DFT results

Compound & Space group & Theory & Result \\
\hline
Hf3ZrPb2C2 & P3m1 & r2SCAN & ρ 12.19 g/cm3; energy relative to competing phases 0 meV per atom; atomization energy per atom 6.45 eV atom⁻¹; density of states at the Fermi energy 0.39 per eV per atom \\
tetragonal KBr$_2$Cl & P4/mmm, no. 123 & r2SCAN+rVV10 & ΔH$_f$ -1.08 eV atom⁻¹ \\
orthorhombic KTlCl & Cmcm, no. 63 & r2SCAN+rVV10 & mean atomic volume 31.2 Å³/atom \\
rhombohedral Rb$_2$WO$_3$(TeO$_3$) & R3m, no. 160 & r2SCAN & mean atomic volume 16.1 Å³/atom \\
orthorhombic K$_2$TiS$_3$ & Cmcm, no. 63 & r2SCAN, of the electrons alone & n 2.170 \\
Li3NbO4 & P-1 & HSE06 & calculated smallest direct gap 6.07 eV \\
tetragonal Cs$_2$(ClO$_4$)Br & I-42m, no. 121 & r2SCAN & calculated band gap 4.65 eV \\
orthorhombic HgScO$_2$F & Pmmm, no. 47 & HSE06 & ΔH$_f$ -2.44 eV atom⁻¹ \\
NbVO2Br4 & C2 & r2SCAN+rVV10 & calculated band gap 0.56 eV \\
monoclinic Na$_5$LuW$_4$O$_{16}$ & C2/m, no. 12 & r2SCAN & ρ 5.61 g/cm3; energy relative to competing phases 82 meV per atom; atomization energy per atom 5.78 eV atom⁻¹ \\
tetragonal Ti$_2$GaSb$_3$ & P-4m2, no. 115 & r2SCAN, from the Fermi surface & average plasma frequency 3.54 eV \\
tetragonal Y$_2$RuIn & P4/mmm, no. 123 & r2SCAN & ΔH$_f$ -0.52 eV atom⁻¹ \\